{"compound": "Mg4CdS2Se3", "space_group": "R3m, #160", "method": "MACE-MPA-0+D3(BJ) (machine-learned potential)", "elastic stiffness coefficient c44 [GPa]": 13.57, "Voigt-Reuss-Hill Poisson ratio ν_VRH": 0.364, "polycrystalline longitudinal sound velocity [km s⁻¹]": 4.699, "vt (polycrystal) [km s⁻¹]": 2.172, "Debye temperature (elastic) [K]": 248.4}
{"compound": "V2Nb3TaC3", "space_group": "P3m1, #156", "method": "PET-MAD-S 1.6 (machine-learned potential)", "elastic stiffness coefficient c44 [GPa]": 32.17, "Voigt-Reuss-Hill Poisson ratio ν_VRH": 0.354, "polycrystalline longitudinal sound velocity [km s⁻¹]": 5.870, "vt (polycrystal) [km s⁻¹]": 2.787, "Debye temperature (elastic) [K]": 396.7}
{"compound": "CuGePTe", "space_group": "R3m", "method": "SevenNet-0 (machine-learned potential)", "elastic stiffness coefficient c44 [GPa]": 7.66, "Voigt-Reuss-Hill Poisson ratio ν_VRH": 0.452}
{"compound": "TiWC", "space_group": "P31m", "method": "PET-OMAD-S (machine-learned potential)", "elastic stiffness coefficient c44 [GPa]": 138.8, "Voigt-Reuss-Hill Poisson ratio ν_VRH": 0.279, "polycrystalline longitudinal sound velocity [km s⁻¹]": 6.185, "vt (polycrystal) [km s⁻¹]": 3.425, "Debye temperature (elastic) [K]": 491.3}
{"compound": "YMoB4", "space_group": "P6/mmm", "method": "PET-OMat-S (machine-learned potential)", "elastic stiffness coefficient c44 [GPa]": 212.3, "Voigt-Reuss-Hill Poisson ratio ν_VRH": 0.183, "polycrystalline longitudinal sound velocity [km s⁻¹]": 8.704, "vt (polycrystal) [km s⁻¹]": 5.421, "Debye temperature (elastic) [K]": 821.5}
{"compound": "TaZrLaO6", "space_group": "P42nm, #102", "method": "SevenNet-l3i5 (machine-learned potential)", "elastic stiffness coefficient c44 [GPa]": 44.88, "Voigt-Reuss-Hill Poisson ratio ν_VRH": 0.338, "polycrystalline longitudinal sound velocity [km s⁻¹]": 6.280, "vt (polycrystal) [km s⁻¹]": 3.106, "Debye temperature (elastic) [K]": 428.2}
{"compound": "CsRb2P", "space_group": "Fm-3m", "method": "DFT-PBEsol", "elastic stiffness coefficient c44 [GPa]": 10.76, "Voigt-Reuss-Hill Poisson ratio ν_VRH": 0.300, "polycrystalline longitudinal sound velocity [km s⁻¹]": 2.546, "vt (polycrystal) [km s⁻¹]": 1.360, "Debye temperature (elastic) [K]": 137.2}
{"compound": "Al2SrGe2O8", "space_group": "P-3, #147", "method": "PET-OMat-S (machine-learned potential)", "elastic stiffness coefficient c44 [GPa]": 27.39, "Voigt-Reuss-Hill Poisson ratio ν_VRH": 0.312, "polycrystalline longitudinal sound velocity [km s⁻¹]": 6.021, "vt (polycrystal) [km s⁻¹]": 3.149, "Debye temperature (elastic) [K]": 424.2}
{"compound": "Hf3PtS7Te", "space_group": "R3m", "method": "MACE-MPA-0 (machine-learned potential)", "elastic stiffness coefficient c44 [GPa]": 20.41, "Voigt-Reuss-Hill Poisson ratio ν_VRH": 0.293, "polycrystalline longitudinal sound velocity [km s⁻¹]": 3.362, "vt (polycrystal) [km s⁻¹]": 1.820, "Debye temperature (elastic) [K]": 212.2}
{"compound": "AlRhTiMg", "space_group": "F-43m, #216", "method": "DFT (r2SCAN)", "elastic stiffness coefficient c44 [GPa]": 106.7, "Voigt-Reuss-Hill Poisson ratio ν_VRH": 0.292, "polycrystalline longitudinal sound velocity [km s⁻¹]": 6.455, "vt (polycrystal) [km s⁻¹]": 3.496, "Debye temperature (elastic) [K]": 470.1}
{"compound": "Ga7PAs6", "space_group": "I-4m2, #119", "method": "MACE-MPA-0 (machine-learned potential)", "elastic stiffness coefficient c44 [GPa]": 47.42, "Voigt-Reuss-Hill Poisson ratio ν_VRH": 0.276, "empirical Vickers hardness estimate [GPa]": 5.373, "polycrystalline longitudinal sound velocity [km s⁻¹]": 4.820, "vt (polycrystal) [km s⁻¹]": 2.682, "Debye temperature (elastic) [K]": 311.7}
{"compound": "Rb3Cl2Br", "space_group": "P-3m1, #164", "method": "SevenNet-0+D3(BJ) (machine-learned potential)", "elastic stiffness coefficient c44 [GPa]": 12.84, "Voigt-Reuss-Hill Poisson ratio ν_VRH": 0.248, "polycrystalline longitudinal sound velocity [km s⁻¹]": 2.915, "vt (polycrystal) [km s⁻¹]": 1.687, "Debye temperature (elastic) [K]": 166.4}
{"compound": "CaTlSbCl6", "space_group": "P312", "method": "PET-OMAD-S (machine-learned potential)", "elastic stiffness coefficient c44 [GPa]": 7.00, "Voigt-Reuss-Hill Poisson ratio ν_VRH": 0.348, "polycrystalline longitudinal sound velocity [km s⁻¹]": 2.610, "vt (polycrystal) [km s⁻¹]": 1.261, "Debye temperature (elastic) [K]": 133.5}
{"compound": "Cu2LaCaAs2", "space_group": "P-3m1, #164", "method": "PET-OMat-S (machine-learned potential)", "elastic stiffness coefficient c44 [GPa]": 41.47, "Voigt-Reuss-Hill Poisson ratio ν_VRH": 0.239, "polycrystalline longitudinal sound velocity [km s⁻¹]": 4.686, "vt (polycrystal) [km s⁻¹]": 2.745, "Debye temperature (elastic) [K]": 328.5}
{"compound": "AlZnSbTe", "space_group": "R3m, #160", "method": "PET-OMAD-S+D3(BJ) (machine-learned potential)", "elastic stiffness coefficient c44 [GPa]": 23.62, "Voigt-Reuss-Hill Poisson ratio ν_VRH": 0.290, "polycrystalline longitudinal sound velocity [km s⁻¹]": 4.171, "vt (polycrystal) [km s⁻¹]": 2.269, "Debye temperature (elastic) [K]": 249.4}
{"compound": "Ni2PtFe", "space_group": "P4/mmm, #123", "method": "SevenNet-0 (machine-learned potential)", "elastic stiffness coefficient c44 [GPa]": 64.46, "Voigt-Reuss-Hill Poisson ratio ν_VRH": 0.345, "polycrystalline longitudinal sound velocity [km s⁻¹]": 3.846, "vt (polycrystal) [km s⁻¹]": 1.869, "Debye temperature (elastic) [K]": 270.0}
{"compound": "Mo3WZr2", "space_group": "R-3m, #166", "method": "PET-OMat-S (machine-learned potential)", "elastic stiffness coefficient c44 [GPa]": 56.56, "Voigt-Reuss-Hill Poisson ratio ν_VRH": 0.352, "polycrystalline longitudinal sound velocity [km s⁻¹]": 5.233, "vt (polycrystal) [km s⁻¹]": 2.500, "Debye temperature (elastic) [K]": 316.6}
{"compound": "Cr2WV", "space_group": "Fm-3m, #225", "method": "DFT-PBEsol", "elastic stiffness coefficient c44 [GPa]": 89.45, "Voigt-Reuss-Hill Poisson ratio ν_VRH": 0.315, "polycrystalline longitudinal sound velocity [km s⁻¹]": 6.212, "vt (polycrystal) [km s⁻¹]": 3.228, "Debye temperature (elastic) [K]": 460.7}
{"compound": "TlLuSSe", "space_group": "P-6m2, #187", "method": "SevenNet-l3i5 (machine-learned potential)", "elastic stiffness coefficient c44 [GPa]": 15.51, "Voigt-Reuss-Hill Poisson ratio ν_VRH": 0.300, "polycrystalline longitudinal sound velocity [km s⁻¹]": 3.033, "vt (polycrystal) [km s⁻¹]": 1.622, "Debye temperature (elastic) [K]": 179.8}
{"compound": "In6AlAs6Bi", "space_group": "R3m", "method": "PET-MAD-S 1.6 (machine-learned potential)", "elastic stiffness coefficient c44 [GPa]": 21.08, "Voigt-Reuss-Hill Poisson ratio ν_VRH": 0.311, "polycrystalline longitudinal sound velocity [km s⁻¹]": 3.858, "vt (polycrystal) [km s⁻¹]": 2.019, "Debye temperature (elastic) [K]": 219.3}
{"compound": "SnZn6O8", "space_group": "Fm-3m, #225", "method": "DFT-PBEsol", "elastic stiffness coefficient c44 [GPa]": 75.03, "Voigt-Reuss-Hill Poisson ratio ν_VRH": 0.327, "polycrystalline longitudinal sound velocity [km s⁻¹]": 5.917, "vt (polycrystal) [km s⁻¹]": 2.997, "Debye temperature (elastic) [K]": 454.2}
{"compound": "IrV7", "space_group": "I4/mmm, #139", "method": "PET-OMat-S (machine-learned potential)", "elastic stiffness coefficient c44 [GPa]": 52.09, "Voigt-Reuss-Hill Poisson ratio ν_VRH": 0.353, "polycrystalline longitudinal sound velocity [km s⁻¹]": 5.869, "vt (polycrystal) [km s⁻¹]": 2.799, "Debye temperature (elastic) [K]": 394.1}
{"compound": "Cs3SbF6", "space_group": "R3, #146", "method": "DFT-PBEsol", "elastic stiffness coefficient c44 [GPa]": 7.16, "Γ-point frequency of the computational cell's topmost phonon branch [cm⁻¹]": 444.0, "Voigt-Reuss-Hill Poisson ratio ν_VRH": 0.354, "polycrystalline longitudinal sound velocity [km s⁻¹]": 2.529, "vt (polycrystal) [km s⁻¹]": 1.202, "Debye temperature (elastic) [K]": 140.8}
{"compound": "AuCa2N", "space_group": "R3m, #160", "method": "PET-MAD-S 1.6 (machine-learned potential)", "elastic stiffness coefficient c44 [GPa]": 30.08, "Voigt-Reuss-Hill Poisson ratio ν_VRH": 0.281, "polycrystalline longitudinal sound velocity [km s⁻¹]": 4.156, "vt (polycrystal) [km s⁻¹]": 2.294, "Debye temperature (elastic) [K]": 279.9}